DFT results

Crystal; Symmetry; Case; Theory; Remark; Result
hafnon (hafnium silicate); -; silicon-silicon pair (Si_Hf–Si_Hf), charge +3, spin 3/2, about C1 symmetry, nucleus: O with 1 Si at 1.64 Å and 2 Hf at 2.15 to 2.22 Å, 4.43 Å from the atom with the most spin; r²SCAN on HSE06 geometries; in a test radical the isotropic part was over 25% off the all-electron value; "¹⁷O isotropic hyperfine coupling constant -4.71 MHz; anisotropic ¹⁷O hyperfine coupling constant b (A∥ = a + 2b) -4.30 MHz"
orthorhombic ordered Mg0.5Zn0.5O; Pmc21; palladium-for-magnesium substitution, ordered phase of the alloy; HSE06; -; "highest stable charge state 2 e; minimum stable charge state -1 e"
α-Ga2O3; R-3c; Y on Ga's site; DD-RSH-CAM; a further charge may be stable; highest stable charge state 1 e
carbon adsorbed on Cu(111) at a coverage of 0.25 monolayer; -; -; RPBE; the added element's arrangement is assumed; work function Φ 5.46 eV
vacant O site with SH introduced, near the interface of amorphous SiO2 on amorphous InGaZnO4; -; distance from interface 1 into the amorphous InGaZnO4: 0.8 Å; HISS; "one site in one model; a lower structure may be missing; the passivant doesn't stay bonded at the defect; includes a wider rearrangement of the stack; an unsure charge correction; not checked against measurements"; "passivation reaction energy (negative if exothermic) exchanging atoms with orthorhombic S8 and H2 molecules (Fermi level at mid-gap of amorphous InGaZnO4) -2.98 eV; passivation energy relative to H2S less 1/2 H2, EF at midgap of amorphous InGaZnO4 (negative if exothermic) -2.48 eV"
amorphous In-Ga-Zn oxide (In:Ga:Zn = 10:1:1); -; "O atom (of a hydroxyl; neighbours Zn at 2.05 Å (which has 5 O), In at 2.26 Å (6 O), In at 2.27 Å (6 O); H at 0.968 Å; 0.97 Å from the defect) at interstitial H (charge +1; as a hydroxyl; nearest metals Zn at 2.5 Å, In at 2.7 Å, In at 2.8 Å, In at 2.8 Å and In at 3.4 Å), 1 eV broadening, energy scale calibrated to ZnO's measured peak"; r²SCAN with half a core hole; "not checked against measurements; a learned potential made the glass"; "oxygen K-edge photoabsorption cross section at peak 1 of 2 1.22 Mb; maximum cross-section σ_max of O K-edge absorption peak 2 of 2 1.09 Mb"
Ni(111) with 1.2 Cl/nm² on the terrace; -; etch step *NiCl + *Cl → NiCl2(g) (the Ni is an adatom, and takes Cl from the terrace), lateral cell area of 0.83 nm²; r²SCAN+rVV10; -; ZPE correction to Ea -0.02 eV
H2O2* → 2 OH* on Co(0001); -; -; harmonic transition-state theory on rev-vdW-DF2; "this method missed its lab check on barriers; only an estimate, as no saddle converged"; "log10 of the rate constant of the forward reaction in s⁻¹ at 200 °C 12.9; log10 of the rate constant of the forward reaction in s⁻¹ at 300 °C 13.0; log10 of the rate constant of the forward reaction in s⁻¹ at 400 °C 13.1; log10 of the site-normalized backward rate constant in s⁻¹ at unit coverages, 300 °C -20.7; reactive sticking coefficient at 300 °C (log10) 0.0"